Simulation summary

Calculations on one Se atom on unsupported pristine monolayer WSe2 in the 1H phase (as landed) with r2SCAN+rVV10 yield a distance from the sheet's mid-plane of 3.81 Å, a Bader charge of Se of -0.27 e, a magnetic moment in the PAW sphere of Se of 0.00 μB, a shortest distance from the guest Se to the sheet's Se of 2.24 Å, a largest displacement of an atom of the sheet of 0.10 Å and a net spin moment of 0.00 μB.
Calculations on one Sr atom on suspended graphene with a V2 defect whose 4 dangling-bond atoms are exchanged alternately for N and O (saddle-point geometry for through-sheet diffusion) with r2SCAN+rVV10 yield a distance from the sheet's mid-plane of 0.23 Å, a Bader charge of Sr of 1.57 e, a Hirshfeld moment of Sr of 0.00 μB, a net spin moment of 0.0 μB, a shortest Sr-N distance of 2.30 Å and a shortest Sr-O distance of 2.39 Å.
With r2SCAN+rVV10, we obtain for single Cl atom, free-standing graphene, 21.8° tilt grain boundary of 5- and 7-rings (translocation transition state) (remark: bonds of the sheet break open) a distance from the sheet's mid-plane of 0.17 Å, a Bader charge of Cl of -0.14 e, a magnetic moment in the PAW sphere of Cl of 0.00 μB, a shortest distance from the guest Cl to the sheet's C of 1.59 Å, a largest displacement of an atom of the sheet of 1.76 Å and a deformation energy of the sheet of 7.89 eV.